Computed values

Formula & Space group & Theory & Distance to the next valence band [eV] \\
\hline
triclinic C$_{14}$H$_{19}$IN$_2$ & #2 & r2SCAN+rVV10 & 0.00 \\
orthorhombic Rb$_2$LiCuCl$_4$ & #70 & r2SCAN+rVV10 & 0.00 \\
rhombohedral beryllium telluride & #166 & r2SCAN+rVV10 & 0.00 \\
tetragonal Ba$_4$Zr$_3$TiO$_{12}$ & #107 & DFT (r2SCAN) & 0.01 \\
SrHfN2 & P4/nmm & DFT (r2SCAN) & 0.00 \\
LiB6O9F & Pna21 & DFT (r2SCAN) & 0.00 \\
orthorhombic ZrSnSe$_3$ & #62 & r2SCAN+rVV10 & 0.00 \\
trigonal AcBiTiO$_6$ & #163 & DFT (r2SCAN) & 0.00 \\